Computed values

Q: What does r²SCAN give for monoclinic gallium vanadate (No. 13)?
A: The formation enthalpy is -2.33 eV per atom.

Task: estimate the r²SCAN result for trigonal BaZnBiH (No. 156).
Answer: formation enthalpy -0.71 eV per atom

Q: What does r²SCAN give for orthorhombic TiAlRu (No. 47) (superlattice period 1 + 1)?
A: The formation enthalpy is -0.59 eV per atom.

Q: What does RPA@r2SCAN give for rhombohedral CdTi2Si (No. 166)?
A: The formation enthalpy is -0.05 eV per atom.